First-principles data

At the PET-OMat, by classical dynamics level, SrPr4Sn15 [P4/mmm] (temperature: 1200) shows a mean linear thermal expansion from 300 K to 1200 K in dynamics under a universal potential of 26.5 10⁻⁶/K.
According to PET-MAD, by classical dynamics, Sc4NiAg3 [P4/mmm] (temperature: 1200) has a mean linear thermal expansion from 300 K to 1200 K in dynamics under a universal potential of 16.0 10⁻⁶/K.
According to PET-MAD, by classical dynamics, orthorhombic strontium thioaluminate (SrAl2S4) [Fddd, orthorhombic] (temperature: 1200) has a mean linear thermal expansion from 300 K to 1200 K in dynamics under a universal potential of 15.3 10⁻⁶/K.